Computed values

formula, space group, case, functional, remark, result
B2 indium(II) telluride, -, at 1.5 gigapascals, LDA, -, density of electronic states g(E) within roughly 0.2 eV on either side of the Fermi level 0.636 states/eV per atom; mean Fermi velocity ⟨vF⟩ 8.119 10⁵ m/s
PuRh2Si2, I4/mmm, +3% biaxial strain in the (100) plane, TASK, not the ground state, density of electronic states g(E) within roughly 0.2 eV on either side of the Fermi level 0.571 states/eV per atom; spin polarisation near the Fermi level 37.83 %; maximum local spin moment 5.340 μB
cubic Mg-La-Ru compound MgLa3Ru, "Pm-3m, No. 221", "(001) biaxial strain, ε = +1%", HSE06, -, density of electronic states g(E) within roughly 0.2 eV on either side of the Fermi level 0.602 states/eV per atom
orthorhombic iron platinum nickel silicide FePtNi2Si5, "Imm2, No. 44", -, N12, -, density of electronic states g(E) within roughly 0.2 eV on either side of the Fermi level 0.515 states/eV per atom; spin polarisation near the Fermi level -3.13 %